Computed values

Crystal; Symmetry; Case; Functional; Remark; Result
amorphous SiO2 on monolayer MoS2; -; "S atom (bonded to 3 Mo at 2.39 Å; 1.5 Å into the monolayer MoS2 from the interface) in a stack"; r2SCAN ΔSCF on HSE06+D3(BJ) geometries; "atoms' shifts narrowly missed their lab check; one small model of the interface"; core-level S 2p binding-energy shift (relative to the mean line inside the monolayer MoS2) 0.00 eV
2H-MoS2; P63/mmc; Cl on S's site, 2H polytype, at the measured lattice, charge +1, atom: S with 3 Mo at 2.40 Å, 3.1 Å from the defect; r2SCAN ΔSCF; such values missed their lab check, which had only other elements; "S 2p core-electron binding energy shift (ΔCEBE) relative to the pristine lattice 0.47 eV; S 2p BE shift due to initial-state effects, relative to the perfect lattice 0.47 eV; core-hole screening component of the sulfur 2p XPS chemical shift vs. the defect-free crystal 0.00 eV"
Si-I; -; interstitial O complexed with a S substitutional, charge +2, atom: S with 4 Si at 2.33 to 2.47 Å and 1 O at 2.84 Å, part of the defect; r2SCAN ΔSCF; "such values missed their lab check, which had only other elements; one k-point can split like atoms by about 0.3 eV; less sure, as charge may have moved towards the hole"; "S 2p core-level binding energy shift relative to substitutional S on the Si site in charge state 0 1.36 eV; final-state contribution to the S 2p core-level shift relative to S on the Si site in charge state 0 0.19 eV"
α-quartz SiO2; P3221; S on O's site next to Zr on Si's site, charge 0, atom: S with 1 Si at 2.05 Å and 1 Zr at 2.40 Å, part of the defect; r2SCAN ΔSCF; such values missed their lab check, which had only other elements; "S 2p core-level binding energy shift relative to substitutional S on the O site in charge state 0 -0.63 eV; initial-state S 2p binding-energy shift with respect to the S_O defect with charge 0 -0.35 eV; final-state contribution to the S 2p core-level shift relative to S on the O site in charge state 0 -0.28 eV"
wurtzite ZnO; -; S atom occupying an O lattice site complexed with a Li atom occupying a Zn lattice site, charge -1, atom: S with 3 Zn at 2.22 to 2.23 Å and 1 Li at 2.27 Å, part of the defect; r2SCAN ΔSCF; such values missed their lab check, which had only other elements; "S 2p core-level binding energy shift relative to substitutional S on the O site in charge state 0 -0.90 eV; initial-state S 2p binding-energy shift with respect to the S_O defect with charge 0 -0.92 eV; final-state contribution to the S 2p core-level shift relative to S on the O site in charge state 0 0.02 eV"
wurtzite AlN; P63mc; S on N's site next to interstitial N, charge 0, atom: S with 1 N at 1.67 Å and 4 Al at 2.13 to 2.65 Å, part of the defect; r2SCAN ΔSCF; such values missed their lab check, which had only other elements; "S 2p core-level binding energy shift relative to substitutional S on the N site in charge state +1 -0.62 eV; initial-state S 2p binding-energy shift with respect to the S_N defect with charge +1 -0.53 eV; final-state contribution to the S 2p core-level shift relative to S on the N site in charge state +1 -0.09 eV"
Al2O3 (amorphous) on MoS2 (monolayer); -; "S atom (bonded to 3 Mo at 2.38 to 2.40 Å; 3.2 Å from the defect's centre; 1.5 Å into the monolayer MoS2 from the interface) at an O dangling bond (backed by one Al) (charge -1; 1.3 Å into the amorphous Al2O3 from the interface) in a stack"; HSE06 ΔSCF on HSE06+D3(BJ) geometries; "atoms' shifts narrowly missed their lab check; one small model of the interface"; core-level S 2p binding-energy shift (relative to the mean line inside the monolayer MoS2 without the defect) -0.07 eV
2H-WS2; -; W vacancy complexed with the S vacancy, 2H polytype, at the measured lattice, charge 0, atom: S with 2 W at 2.35 to 2.37 Å and 1 S at 3.04 Å, 2.5 Å from the defect; HSE06 ΔSCF on r2SCAN geometries; such values missed their lab check, which had only other elements; S 2p core-electron binding energy shift (ΔCEBE) relative to the pristine lattice -1.22 eV